Compound, Symmetry, Case, Theory, Remark, Result
lithium barium manganese arsenide (LiBaMnAs2), I-4m2, "double counting: fixed, kelvin: 600", PBEsol+DMFT at 600 K with a fixed double counting, -, magnetic-ion contribution to the states at the poorer edge of the DMFT gap (0 if there is no gap or a wide band sets it) 0.0 %
manganese cobalt boride (Mn9Co8B2), Cmmm, -, PBE, -, density ρ 7.89 g cm⁻³; formation energy with respect to competing phases 45 meV/atom; cohesive energy of the solid 4.71 eV per atom; DOS(EF) 0.81 per eV per atom
strontium calcium ruthenium oxide (Sr2CaRuO6), P2_1/c, -, r²SCAN, the magnetic order is undecided, site magnetic moment (max.) 1.09 Bohr magnetons; magnetisation μ0M 0.17 T; Fermi-level spin polarization magnitude 100 %; FM stabilisation energy against the most favourable competing order 0.0 meV per magnetic atom
cesium silver mercury chloride (Cs2AgHgCl6), I4/mmm, -, a test of r2SCAN+rVV10's magnetic order (no splitting calculated), -, mean AM spin splitting at the HSE06 level 0.000 eV